{"compound": "gallium mononitride", "system": "pair made of boron incorporated on the gallium sublattice and interstitial fluorine, lowest formation energy configuration for each q", "method": "DD-r²SCAN", "remark": "not checked against measurements", "lowest principal elastic dipole moment at charge 0 (positive sign: defect expands the lattice) [eV]": -9.5, "median of the three elastic dipole tensor eigenvalues for the defect with charge 0 (positive when the crystal tends to expand) [eV]": -6.5, "elastic dipole tensor, max. principal value (q = 0, > 0 for expansion) [eV]": 19.1}
{"compound": "diamond cubic Si", "space_group": "Fd-3m", "system": "interstitial B, in its lowest form at each charge", "method": "r²SCAN", "algebraically smallest eigenvalue of P_ij, the elastic dipole tensor, in the -1 charge state with E_F at the valence-band edge (positive if the crystal expands) [eV]": -7.2, "intermediate principal value of the force dipole tensor (elastic dipole, positive for dilation of the crystal) in the -1 charge state, E_F at the valence band top [eV]": -6.4, "elastic dipole tensor, max. principal value (q = -1, E_F at VBM, > 0 for expansion) [eV]": 14.8}
{"compound": "β-Si3N4", "space_group": "P63/m", "system": "B on Si's site, in its lowest form at each charge", "method": "DD-r²SCAN", "remark": "the supercell may bias an open shell's anisotropy; not checked against measurements", "lowest principal elastic dipole moment at charge 0 (positive sign: defect expands the lattice) [eV]": -15.6, "median of the three elastic dipole tensor eigenvalues for the defect with charge 0 (positive when the crystal tends to expand) [eV]": -8.6, "elastic dipole tensor, max. principal value (q = 0, > 0 for expansion) [eV]": -6.9}
{"compound": "carbon", "space_group": "Fd-3m", "system": "interstitial boron, at the global minimum of its migration energy profile", "method": "HSE06", "remark": "the same calculation in r2SCAN missed its lab check", "algebraically smallest eigenvalue of P_ij, the elastic dipole tensor, in the -1 charge state with E_F at the valence-band edge (positive if the crystal expands) [eV]": 21.2, "intermediate principal value of the force dipole tensor (elastic dipole, positive for dilation of the crystal) in the -1 charge state, E_F at the valence band top [eV]": 21.9, "elastic dipole tensor, max. principal value (q = -1, E_F at VBM, > 0 for expansion) [eV]": 65.8}
{"compound": "cubic scandium(III) oxide", "system": "oxygen divacancy, lowest formation energy configuration for each q", "method": "HSE06", "remark": "the supercell may bias an open shell's anisotropy; not checked against measurements", "algebraically smallest eigenvalue of P_ij, the elastic dipole tensor, in the +1 charge state with E_F at the valence-band edge (positive if the crystal expands) [eV]": -2.2, "intermediate principal value of the force dipole tensor (elastic dipole, positive for dilation of the crystal) in the +1 charge state, E_F at the valence band top [eV]": 1.2, "elastic dipole tensor, max. principal value (q = +1, E_F at VBM, > 0 for expansion) [eV]": 3.1}
{"compound": "alpha-quartz silicon(IV) oxide", "space_group": "P3_221", "system": "cadmium incorporated on the silicon sublattice, lowest formation energy configuration for each q", "method": "HSE06", "remark": "the supercell may bias an open shell's anisotropy; not checked against measurements", "algebraically smallest eigenvalue of P_ij, the elastic dipole tensor, in the -1 charge state with E_F at the valence-band edge (positive if the crystal expands) [eV]": 1.0, "intermediate principal value of the force dipole tensor (elastic dipole, positive for dilation of the crystal) in the -1 charge state, E_F at the valence band top [eV]": 3.5, "elastic dipole tensor, max. principal value (q = -1, E_F at VBM, > 0 for expansion) [eV]": 11.3}
{"compound": "monoclinic ZrO2", "space_group": "P21/c", "system": "C on O's site next to N on O's site, in its lowest form at each charge", "method": "r²SCAN", "remark": "not checked against measurements", "algebraically smallest eigenvalue of P_ij, the elastic dipole tensor, in the +3 charge state with E_F at the valence-band edge (positive if the crystal expands) [eV]": 0.2, "intermediate principal value of the force dipole tensor (elastic dipole, positive for dilation of the crystal) in the +3 charge state, E_F at the valence band top [eV]": 5.8, "elastic dipole tensor, max. principal value (q = +3, E_F at VBM, > 0 for expansion) [eV]": 11.9}
{"compound": "zinc monoxide", "system": "native oxygen interstitial, lowest formation energy configuration for each q", "method": "HSE06", "remark": "not checked against measurements", "lowest principal elastic dipole moment at charge 0 (positive sign: defect expands the lattice) [eV]": 8.9, "median of the three elastic dipole tensor eigenvalues for the defect with charge 0 (positive when the crystal tends to expand) [eV]": 9.1, "elastic dipole tensor, max. principal value (q = 0, > 0 for expansion) [eV]": 12.4}
{"compound": "C54 TiSi2", "space_group": "Fddd", "system": "interstitial He, in the lowest form on its migration path", "method": "RPBE", "remark": "a rival form or path lies close; not checked against measurements", "minimum principal component of the elastic dipole tensor (positive = expansive) [eV]": 7.6, "second-largest principal component of the elastic dipole tensor (positive if the defect expands the lattice) [eV]": 9.9, "maximum eigenvalue of the elastic dipole tensor P_ij (positive = expansive) [eV]": 12.3}
{"compound": "hafnon (hafnium(IV) silicate)", "system": "pair made of interstitial hydrogen and interstitial hydrogen, lowest formation energy configuration for each q", "method": "HSE06", "remark": "not checked against measurements", "algebraically smallest eigenvalue of P_ij, the elastic dipole tensor, in the -2 charge state with E_F at the valence-band edge (positive if the crystal expands) [eV]": -1.5, "intermediate principal value of the force dipole tensor (elastic dipole, positive for dilation of the crystal) in the -2 charge state, E_F at the valence band top [eV]": 5.3, "elastic dipole tensor, max. principal value (q = -2, E_F at VBM, > 0 for expansion) [eV]": 22.3}
{"compound": "gallium monoarsenide", "system": "interstitial tungsten, lowest formation energy configuration for each q", "method": "DD-r²SCAN", "algebraically smallest eigenvalue of P_ij, the elastic dipole tensor, in the +2 charge state with E_F at the valence-band edge (positive if the crystal expands) [eV]": 5.1, "intermediate principal value of the force dipole tensor (elastic dipole, positive for dilation of the crystal) in the +2 charge state, E_F at the valence band top [eV]": 6.6, "elastic dipole tensor, max. principal value (q = +2, E_F at VBM, > 0 for expansion) [eV]": 6.6}
{"compound": "ferroelectric orthorhombic hafnium dioxide", "system": "pair made of silicon incorporated on the hafnium sublattice and interstitial hydrogen, lowest formation energy configuration for each q", "method": "DD-r²SCAN", "remark": "not checked against measurements", "algebraically smallest eigenvalue of P_ij, the elastic dipole tensor, in the -1 charge state with E_F at the valence-band edge (positive if the crystal expands) [eV]": 9.1, "intermediate principal value of the force dipole tensor (elastic dipole, positive for dilation of the crystal) in the -1 charge state, E_F at the valence band top [eV]": 9.9, "elastic dipole tensor, max. principal value (q = -1, E_F at VBM, > 0 for expansion) [eV]": 14.1}